Computed values

| Compound | Space group | Theory | Result | measured |
|---|---|---|---|---|
| LiNb2S4 (lithium niobium sulfide) | P-3m1 | r²SCAN | density 4.29 g/cm3; energy above the lowest-energy combination of other phases 29 meV/atom; energy of cohesion 5.14 eV atom⁻¹; density of states at the Fermi level 0.40 per eV per atom | - |
| LiOH·H2O | C2/m | r²SCAN | density 1.55 g/cm3; energy above the lowest-energy combination of other phases -18 meV/atom; energy of cohesion 3.74 eV atom⁻¹ | density 1.51 g/cm³ (293 K) |
| NiAs2O6 | P-31m | PBE | density 5.56 g/cm3; energy above the lowest-energy combination of other phases -30 meV/atom; energy of cohesion 4.31 eV atom⁻¹ | - |
| Be2SbO2 | P21/c | r²SCAN+rVV10 | density 3.78 g/cm3; energy above the lowest-energy combination of other phases 173 meV/atom; energy of cohesion 5.50 eV atom⁻¹ | - |
| Ba2CaLu2O6 (barium calcium lutetium oxide) | I4/mmm | r²SCAN | density 6.92 g/cm3; energy of cohesion 6.18 eV atom⁻¹ | - |
| MnGeTe3 | R-3 | r²SCAN | density 5.70 g/cm3; energy of cohesion 3.05 eV atom⁻¹; density of states at the Fermi level 0.42 per eV per atom | - |
| molybdenum dibromide dioxide | Fmm2 | r²SCAN+rVV10 | density 4.27 g/cm3; energy above the lowest-energy combination of other phases -32 meV/atom; energy of cohesion 4.35 eV atom⁻¹ | - |
| (H3O)Cl3·H2O | Cm | r²SCAN | density 1.64 g/cm3; energy above the lowest-energy combination of other phases 54 meV/atom; energy of cohesion 2.88 eV atom⁻¹ | - |